Simulation summary

r2SCAN run on RbCuO2 (C2/c) finished: computed bandgap energy = 1.43 eV